First-principles data

transition-state theory on rev-vdW-DF2//r²SCAN+rVV10 (no better than guessing on published processes) predicts that the initial uptake of SiH2I2 after the inhibitor (dimethylamino)trimethylsilane (100 Pa; a layer with a one-molecule gap in each cell wherever it stays) on bare W(110) versus amorphous Si3N4 with surface densities of 4.3 nm⁻² NH2 and 4.3 nm⁻² NH (precursor at 10 Pa) (remark: this method missed its lab check on sticking probabilities; first steps on ideal surfaces, not a film's selectivity; one patch of a glass that a learned potential made; the slab has a lower form; this approach missed its lab check on selectivity; uptake on W(110) may be too high) has a lg of the substrate-to-substrate uptake rate ratio, W(110) divided by Si3N4, T = 250 °C of 2.2, a lg of the substrate-to-substrate uptake rate ratio, W(110) divided by Si3N4, T = 400 °C of 3.1 and a lg of the substrate-to-substrate uptake rate ratio, W(110) divided by Si3N4, T = 550 °C of 3.5.